r2SCAN with spin–orbit coupling run on CaTi2O5 (Cmcm) finished: VB spin splitting = 0.00 meV, valence-band spin-splitting coefficient α = 0.00 eV Å, spin splitting of the conduction band = 0.00 meV, linear spin-splitting coefficient of the conduction band = 0.00 eV Å